Computed values

According to HSE06, hafnium(IV) silicate (Cmmm, orthorhombic) has a theoretical bandgap of 3.56 eV. In the lab, HfSiO4 (amorphous) shows a band gap of 6.0 eV. At the PBEsol level, WZrC2 (R-3m) shows an atomic volume of 11.3 Å3/atom. According to PBE, a free-standing 2D crystal of Sn$_{2}$S$_{3}$Se (+1% equibiaxial in-plane strain) has a theoretical bandgap of 1.19 eV. At the PBE level, lonsdaleite (carbon) (P6$_{3}$/mmc, hexagonal) shows a bulk elastic modulus of 435 GPa. When C (diamond) is measured, the bulk modulus is 443 GPa (isothermal). At the WC level, SiSn (P3m1, trigonal) (biaxially strained by +3% in the (0001) plane, cell otherwise fixed) shows a theoretical bandgap of 0.00 eV. At the HSE06@PBE level, Ga$_{5}$Al$_{3}$Se$_{6}$S$_{2}$ (P3m1, trigonal) (ε$_{biax}$ = +1% in the (0001) plane) shows a theoretical smallest valence-to-conduction band gap at the same k-point of 1.564 eV. At the SevenNet-0 (machine-learned potential) level, HfZrSi2O8 (P-4m2) shows an atomic volume of 10.4 Å3/atom. At the PET-MAD-S 1.6 (machine-learned potential) level, lead metastannate (Amm2, orthorhombic) (ε$_{biax}$ = +1.5% in the (010) plane) shows a lowest optical phonon frequency at Γ (imaginary shown as negative) of -66.29 1/cm. According to GLLB-SC, hafnium(IV) sulfide (Fd-3m, cubic) (ε$_{biax}$ = -2% in the (111) plane) has a theoretical smallest valence-to-conduction band gap at the same k-point of 1.407 eV. At the PET-MAD-S 1.6 (machine-learned potential) level, Ti2Nb3N5 (C2/m) (remark: without LO-TO splitting) shows a highest-frequency Γ mode without LO–TO splitting of 588 1/cm. According to PBEsol, HgZn$_{3}$Te$_{4}$ (P3m1, trigonal) (ε$_{biax}$ = +1.5% in the (11-20) plane) has an atomic volume of 30.1 Å3/atom. According to r²SCAN+rVV10, SrCaHfZrO$_{6}$ (F-43m, cubic) (at a pressure of 6 GPa) has an average electron effective mass of 0.50 mₑ. According to SevenNet-l3i5 (machine-learned potential), Au$_{5}$CuSn$_{6}$ (P-3m1, trigonal) (ε$_{biax}$ = +1.6% in the (0001) plane) has a strain energy of 2.731 meV atom⁻¹ and an average of the two in-plane principal stresses (tension taken as positive) of 1.196 GPa. According to GW (G0W0 from PBE), antifluorite dilithium oxide (ε$_{biax}$ = -1.6% in the (111) plane) has a theoretical bandgap of 7.33 eV. Measurements on unstrained Li2O (Fm-3m) find a band gap of 8.0 eV (single crystal). At the MACE-MPA-0 (machine-learned potential) level, SrZrCO (P3m1, trigonal) shows an elastic modulus C$_{44}$ of 16.64 GPa, a Poisson's ratio (Voigt–Reuss–Hill average) of 0.385, a v$_{L}$ (polycrystal) of 5.256 km/s, a polycrystalline shear wave velocity of 2.275 km/s and an elastic Debye temperature θ$_{D}$ of 286.8 K. According to r²SCAN+D3(BJ)-ATM, SnReS$_{3}$Se (P3m1, trigonal) (remark: doubtful: it includes the strain energy of another functional's geometry) has a formation energy from the elements of -0.23 eV/atom. At the LDA level, Ti$_{6}$AlSiC$_{4}$ (P-6m2, hexagonal) (ε$_{biax}$ = +1% in the (0001) plane) (remark: doubtful: the average over energy may be far from the value at the Fermi level itself, and can even change the other way) shows an average DOS within approximately ±0.4 eV of the Fermi level of 0.320 states/eV per atom. At the MACE-MPA-0 (machine-learned potential) level, a sheet of MoTe2 (+2.4% uniaxial strain along a shortest lattice vector) shows a lowest optical phonon frequency at Γ (imaginary shown as negative) of 109.0 1/cm. According to HSE06, Li2RhScO4 (P-3m1) (at 5 GPa) has a theoretical smallest valence-to-conduction band gap at the same k-point of 3.279 eV. According to GFN1-xTB (tight binding), AlB$_{3}$P$_{4}$ (P-43m, cubic) (uniaxial strain ε = +0.5% along [111]) has a strain energy of 0.236 meV atom⁻¹ and a uniaxial stress σ (positive in tension) of 1.060 GPa. At the HSE06@PBE level, cubic lead(II) zirconate shows a theoretical smallest valence-to-conduction band gap at the same k-point of 3.481 eV. According to CHGNet 0.3.0 (machine-learned potential), BaCaTi$_{2}$O$_{6}$ (Imm2, orthorhombic) (ε$_{biax}$ = +1% in the (100) plane) has a strain energy of 1.756 meV atom⁻¹ and an average of the two in-plane principal stresses (tension taken as positive) of 2.145 GPa. At the PBE level, 2H-AgInO2 (P63/mmc) (-1% biaxial strain in the (0001) plane) shows a strain energy of 1.873 meV atom⁻¹ and an average of the two in-plane principal stresses (tension taken as positive) of -1.897 GPa. At the MACE-MPA-0 (machine-learned potential) level, Pb$_{2}$HfTiO$_{6}$ (I4/m, tetragonal) (uniaxial strain ε = -1.5% along [100]) shows an atomic volume of 13.3 Å3/atom.